Crystal	Space group	Theory	Bulk elastic modulus [GPa]
Co6Ag2FeNi	Amm2	PET-OMat-S (machine-learned potential)	96
BaGd2S3	C2/m	PET-OMat-S (machine-learned potential)	65
HgZn6Te7	I-4m2	Stillinger-Weber (force field)	50
CuSn2	Fm-3m	HSE06	67